barium-doped HfO2 in the polar Pca2_1 phase, Ba on 3.12% of cation sites with compensating V_O on 1.56% of O sites, (111) film, +3% biaxial strain, one Hf31BaO63 SQS
functional: r2SCAN+rVV10
average QTAIM atomic charge of Ba: 1.54 e
average QTAIM atomic charge of Hf: 2.73 e
average QTAIM atomic charge of O: -1.37 e

barium-doped ZrO2 in the polar Pca2_1 phase, Ba on 3.12% of cation sites with compensating V_O on 1.56% of O sites, (111) film, +3% biaxial strain, one Zr31BaO63 SQS
functional: r2SCAN+rVV10
average QTAIM atomic charge of Ba: 1.54 e
average QTAIM atomic charge of Zr: 2.69 e
average QTAIM atomic charge of O: -1.35 e

tetragonal (P42/nmc) Hf0.5Zr0.5O2 with Ba on 3.12% of the cation sites and compensating vacancies on 1.56% of the O sites, clamped to the polar phase's (111) plane at -2% biaxial strain, in its own lowest orientation, one quasi-random Zr16Hf15BaO63 cell
functional: r2SCAN+rVV10
remark: the tetragonal cell is distorted, and is tetragonal only on average
average QTAIM atomic charge of Ba: 1.53 e
average QTAIM atomic charge of Hf: 2.72 e
average QTAIM atomic charge of Zr: 2.69 e
average QTAIM atomic charge of O: -1.36 e